H-terminated Si(111), reaction SiH4(g) + H* → SiH3* + H2(g) (exchange with a surface group; the molecule's Si atom gives one of its own H atoms to the leaving group, and takes the surface's) at a surface Si atom, A = 1.15 nm² per surface cell by transition-state theory on ωB97M-V//r2SCAN+rVV10 with a CCSD(T) cluster correction (remark: not checked against measurements) -> log₁₀ of the rate of crossing the barrier from the gas, per free site, in s⁻¹, at p = 1 Torr and T = 400 °C -12.1, log₁₀ of the rate of crossing the barrier from the gas, per free site, in s⁻¹, at p = 1 Torr and T = 600 °C -7.9, log₁₀ of the rate of crossing the barrier from the gas, per free site, in s⁻¹, at p = 1 Torr and T = 800 °C -5.2, log₁₀ of the rate of crossing the barrier from the gas, per free site, in s⁻¹, at p = 1 Torr and T = 1000 °C -3.3
hydroxylated α-cristobalite SiO2(101) with 4.9 single silanols per nm², reaction O-AlMe(OiPr)* + H → O-AlMe(OCMe2)* + H2 (hydrogen abstraction by a radical; following O-H* + AlMe2(OiPr) → O-AlMe(OiPr)* + CH4; the grafted Al is bonded to one O and one OH of the surface), A = 1.63 nm² per surface cell by transition-state theory on HSE06-D3(BJ)//r2SCAN+rVV10 (remark: not checked against measurements) -> log₁₀ of the rate of crossing the barrier from the gas, per free site, in s⁻¹, at p = 1 Torr and T = 100 °C 5.3, log₁₀ of the rate of crossing the barrier from the gas, per free site, in s⁻¹, at p = 1 Torr and T = 200 °C 5.3, log₁₀ of the rate of crossing the barrier from the gas, per free site, in s⁻¹, at p = 1 Torr and T = 300 °C 5.3, log₁₀ of the rate of crossing the barrier from the gas, per free site, in s⁻¹, at p = 1 Torr and T = 400 °C 5.4
germanium (100) surface in the 2×1 reconstruction with one hydrogen atom at each end of every dimer, etch step (*Ge)GeF3 + H2O(g) → *GeH + GeF3(OH)(g) (H2O breaking the last Ge-Ge back bond; once the site has reacted with 2 HF), simulation cell of 1.28 nm² by transition-state theory on HSE06-D3(BJ)//r2SCAN+rVV10 (remark: r2SCAN+rVV10 missed its lab check on barriers) -> base-10 logarithm of the reaction rate in s⁻¹ per unoccupied site, starting from the gaseous reactant at 1 Torr and 25 °C -30.6, base-10 logarithm of the reaction rate in s⁻¹ per unoccupied site, starting from the gaseous reactant at 1 Torr and 250 °C -16.6, base-10 logarithm of the reaction rate in s⁻¹ per unoccupied site, starting from the gaseous reactant at 1 Torr and 600 °C -9.0, log₁₀ of the surface reaction rate constant k (s⁻¹) from the adsorbed state at 25 °C -25.2, log₁₀ of the surface reaction rate constant k (s⁻¹) from the adsorbed state at 250 °C -9.6, log₁₀ of the surface reaction rate constant k (s⁻¹) from the adsorbed state at 600 °C -1.2
clean silicon (001) surface with a 2×1 reconstruction, reaction C2H4(g) → C2H4* (addition to dangling bonds; one C atom bonds to each site) at neighbouring atoms of two dimers in one row (bare Ge and bare Ge), A = 2.36 nm² per surface cell by transition-state theory on rev-vdW-DF2//r2SCAN+rVV10 (remark: r2SCAN+rVV10 missed its lab check on barriers; a state with two lone dangling bonds may have a lower, spin-polarized form) -> log₁₀ of the rate of crossing the barrier from the gas, per free site, in s⁻¹, at p = 1 Torr and T = 400 °C 4.0, log₁₀ of the rate of crossing the barrier from the gas, per free site, in s⁻¹, at p = 1 Torr and T = 600 °C 3.6, log₁₀ of the rate of crossing the barrier from the gas, per free site, in s⁻¹, at p = 1 Torr and T = 800 °C 3.4, log₁₀ of the rate of crossing the barrier from the gas, per free site, in s⁻¹, at p = 1 Torr and T = 1000 °C 3.2, log10 k (s⁻¹) for barrier crossing from the adsorbed state, 400 °C 10.9, log10 k (s⁻¹) for barrier crossing from the adsorbed state, 600 °C 11.2
otherwise H-terminated 4H-SiC(000-1) with bilayer steps, reaction SiH4(g) → SiH3* + H* (dissociative adsorption) at two neighbouring atoms of a step's edge (bare Si and bare Si), A = 2.62 nm² per surface cell by transition-state theory on HSE06-D3(BJ)//r2SCAN+rVV10 (remark: r2SCAN+rVV10 missed its lab check on barriers; a barrierless path may exist; a spin crossing wasn't calculated; a structure isn't fully relaxed; its electronic state is in doubt) -> log₁₀ of the rate of crossing the barrier from the gas, per free site, in s⁻¹, at p = 1 Torr and T = 1100 °C 4.5, log₁₀ of the rate of crossing the barrier from the gas, per free site, in s⁻¹, at p = 1 Torr and T = 1350 °C 4.4, log₁₀ of the rate of crossing the barrier from the gas, per free site, in s⁻¹, at p = 1 Torr and T = 1600 °C 4.4
AlN(10-10), with one NH2 on each top Al and one H on each top N, reaction N-AlMe2* + NH2 → N-AlMe(CH2)* + NH3 (hydrogen abstraction by a radical; following N-H* + AlMe3 → N-AlMe2* + CH4; the grafted Al is bonded to one N and one NH2 of the surface), 0.93 nm² cell by transition-state theory on RPBE//r2SCAN+rVV10 (remark: not checked against measurements) -> base-10 logarithm of the forward reaction rate (s⁻¹ per vacant site) for the gaseous reactant at 1 Torr and 100 °C 1.5, base-10 logarithm of the forward reaction rate (s⁻¹ per vacant site) for the gaseous reactant at 1 Torr and 200 °C 1.9, base-10 logarithm of the forward reaction rate (s⁻¹ per vacant site) for the gaseous reactant at 1 Torr and 300 °C 2.1, base-10 logarithm of the forward reaction rate (s⁻¹ per vacant site) for the gaseous reactant at 1 Torr and 400 °C 2.3
clean GaAs(001)-β2(2×4), reaction AsH3(g) → AsH2* + H* (dissociative adsorption; AsH2 goes to the Ga atom and H to the As atom) at a threefold atom at the trench's edge and the dimer atom that it bears (bare Ga and bare As), 2.55 nm² cell by transition-state theory on rev-vdW-DF2//r2SCAN+rVV10 (remark: r2SCAN+rVV10 missed its lab check on barriers) -> log₁₀ of the rate of crossing the barrier from the gas, per free site, in s⁻¹, at p = 1 Torr and T = 400 °C -1.4, log₁₀ of the rate of crossing the barrier from the gas, per free site, in s⁻¹, at p = 1 Torr and T = 550 °C -0.6, log₁₀ of the rate of crossing the barrier from the gas, per free site, in s⁻¹, at p = 1 Torr and T = 700 °C -0.1, log10 k (s⁻¹) for barrier crossing from the adsorbed state, 400 °C 5.3, log10 k (s⁻¹) for barrier crossing from the adsorbed state, 550 °C 6.5, log10 k (s⁻¹) for barrier crossing from the adsorbed state, 700 °C 7.4
β-phase Si3N4 (0001) surface functionalized with fluorine at 6.0 atoms/nm² and NH at 6.0 groups/nm², etch step (*N)2(*NH)SiF + HF(g) → (*N)2SiF2···*NH2 (HF adding across the Si-N back bond (to *NH)), simulation cell of 1.50 nm² by transition-state theory on RPBE//r2SCAN+rVV10 (remark: r2SCAN+rVV10 missed its lab check on barriers) -> base-10 logarithm of the reaction rate in s⁻¹ per unoccupied site, starting from the gaseous reactant at 1 Torr and 25 °C -22.8, base-10 logarithm of the reaction rate in s⁻¹ per unoccupied site, starting from the gaseous reactant at 1 Torr and 250 °C -12.1, base-10 logarithm of the reaction rate in s⁻¹ per unoccupied site, starting from the gaseous reactant at 1 Torr and 600 °C -6.3
clean TiO2(110) (rutile), etch step Br2(g) → Br (on 1 O) + Br (on 1 Ti) (Br2 breaking its Br-Br bond), surface area of 1.15 nm² per cell by transition-state theory on RPBE//r2SCAN+rVV10 (remark: not checked against measurements; sensitive to the slab's thickness) -> log10 of the rate per vacant site in s⁻¹ for barrier crossing from the gas phase, 1 Torr and 25 °C -18.4, log10 of the rate per vacant site in s⁻¹ for barrier crossing from the gas phase, 1 Torr and 250 °C -9.8, log10 of the rate per vacant site in s⁻¹ for barrier crossing from the gas phase, 1 Torr and 600 °C -5.1
bare (0001) surface of α-Al2O3, etch step *AlF + HF(g) → *AlF-F + H (on 1 O) (HF splitting its H-F bond; once the site has reacted with 1 HF), surface area of 1.37 nm² per cell by transition-state theory on rev-vdW-DF2//r2SCAN+rVV10 (remark: not checked against measurements; a barrierless path may exist) -> log10 of the rate per vacant site in s⁻¹ for barrier crossing from the gas phase, 1 Torr and 250 °C 2.6, log10 of the rate per vacant site in s⁻¹ for barrier crossing from the gas phase, 1 Torr and 600 °C 2.3, log10 k (k in s⁻¹) at 25 °C, starting from the adsorbed state 2.8, log10 k (k in s⁻¹) at 250 °C, starting from the adsorbed state 6.6, log10 k (k in s⁻¹) at 600 °C, starting from the adsorbed state 8.6
clean β-Ga2O3(010) surface, ligand transfer O* + COCl2 → O-COCl* + Cl*, which hands Cl to a top Ga atom (originally bonded to 3 O), surface area of 1.37 nm² per cell by transition-state theory on RPBE//r2SCAN+rVV10 (remark: not checked against measurements; the surface is metastable, as it has a lower form) -> log10 of the rate per vacant site in s⁻¹ for barrier crossing from the gas phase, 1 Torr and 350 °C -3.9
Si0.75Ge0.25(001)-(2×1) with H background coverage around the reaction site, fully strained to Si (−1.0%), reaction Si2H6(g) → SiH3* + SiH3* (dissociative adsorption) at the two atoms of one dimer (bare Si and bare Si), A = 2.36 nm² per surface cell by transition-state theory on r2SCAN+rVV10 (remark: this method missed its lab check on barriers; one random arrangement of the alloy) -> log₁₀ of the rate of crossing the barrier from the gas, per free site, in s⁻¹, at p = 1 Torr and T = 400 °C 1.1, log₁₀ of the rate of crossing the barrier from the gas, per free site, in s⁻¹, at p = 1 Torr and T = 600 °C 1.4, log₁₀ of the rate of crossing the barrier from the gas, per free site, in s⁻¹, at p = 1 Torr and T = 800 °C 1.6, log₁₀ of the rate of crossing the barrier from the gas, per free site, in s⁻¹, at p = 1 Torr and T = 1000 °C 1.8, log10 k (s⁻¹) for barrier crossing from the adsorbed state, 400 °C 9.0, log10 k (s⁻¹) for barrier crossing from the adsorbed state, 600 °C 9.9
hydroxylated monoclinic HfO2(-111) with 2.3×10¹⁴ cm⁻² terminal and 2.3×10¹⁴ cm⁻² bridging OH groups, reaction O-SiMe2(NMe2)* + H2O → O-SiMe2(OH)* + HNMe2 (co-reactant's ligand exchange; following O-H* + SiMe2(NMe2)2 → O-SiMe2(NMe2)* + HNMe2; the grafted Si is bonded to one O of the surface), A = 1.31 nm² per surface cell by transition-state theory on RPBE//r2SCAN+rVV10 (remark: r2SCAN+rVV10 missed its lab check on barriers; a higher saddle may lie on the way; the barrier may be largely the molecule's release from another site) -> log₁₀ of the rate of crossing the barrier from the gas, per free site, in s⁻¹, at p = 1 Torr and T = 200 °C -9.3, log₁₀ of the rate of crossing the barrier from the gas, per free site, in s⁻¹, at p = 1 Torr and T = 300 °C -7.5, log₁₀ of the rate of crossing the barrier from the gas, per free site, in s⁻¹, at p = 1 Torr and T = 400 °C -6.2, log10 k (s⁻¹) for barrier crossing from the adsorbed state, 100 °C -8.1, log10 k (s⁻¹) for barrier crossing from the adsorbed state, 200 °C -3.8, log10 k (s⁻¹) for barrier crossing from the adsorbed state, 300 °C -1.0
H-covered GaP(001)-2×2, reaction In(CH3)3(g) + H* → In(CH3)2* + CH4(g) (exchange with a surface group; the molecule's C atom bonds to the surface group's H atom, and the rest of the molecule stays on the surface) at a surface P atom, one H on each dimer, 1.18 nm² cell by transition-state theory on r2SCAN+rVV10 (remark: not checked against measurements) -> log₁₀ of the rate of crossing the barrier from the gas, per free site, in s⁻¹, at p = 1 Torr and T = 400 °C 1.0, log₁₀ of the rate of crossing the barrier from the gas, per free site, in s⁻¹, at p = 1 Torr and T = 550 °C 0.9, log₁₀ of the rate of crossing the barrier from the gas, per free site, in s⁻¹, at p = 1 Torr and T = 700 °C 0.8, log10 k (s⁻¹) for barrier crossing from the adsorbed state, 400 °C 6.8, log10 k (s⁻¹) for barrier crossing from the adsorbed state, 550 °C 7.9, log10 k (s⁻¹) for barrier crossing from the adsorbed state, 700 °C 8.6
clean GaN(0001)-2×2 with Ga adatoms, reaction H2O(g) → OH* + H* (dissociative adsorption; OH goes to the Ga rest atom and H to the Ga adatom) at an adatom and the nearest rest atom (bare Ga and bare Ga), 1.05 nm² cell by transition-state theory on rev-vdW-DF2//r2SCAN+rVV10 (remark: r2SCAN+rVV10 missed its lab check on barriers) -> log₁₀ of the rate of crossing the barrier from the gas, per free site, in s⁻¹, at p = 1 Torr and T = 900 °C 4.8, log₁₀ of the rate of crossing the barrier from the gas, per free site, in s⁻¹, at p = 1 Torr and T = 1100 °C 4.5, log10 k (s⁻¹) for barrier crossing from the adsorbed state, 700 °C 10.4, log10 k (s⁻¹) for barrier crossing from the adsorbed state, 900 °C 10.8, log10 k (s⁻¹) for barrier crossing from the adsorbed state, 1100 °C 11.1
(100) surface of HfF4, ligand transfer F* + HCl → Cl* + HF, which hands Cl to a top Hf atom (originally bonded to 6 F), surface area of 1.52 nm² per cell by transition-state theory on ωB97M-V//r2SCAN+rVV10 (remark: r2SCAN+rVV10 missed its lab check on barriers; the products lie above the transition state) -> log10 of the rate per vacant site in s⁻¹ for barrier crossing from the gas phase, 1 Torr and 150 °C 2.0, log10 of the rate per vacant site in s⁻¹ for barrier crossing from the gas phase, 1 Torr and 250 °C 2.0, log10 of the rate per vacant site in s⁻¹ for barrier crossing from the gas phase, 1 Torr and 350 °C 2.1, log10 k (k in s⁻¹) at 150 °C, starting from the adsorbed state 5.4, log10 k (k in s⁻¹) at 250 °C, starting from the adsorbed state 6.8, log10 k (k in s⁻¹) at 350 °C, starting from the adsorbed state 7.8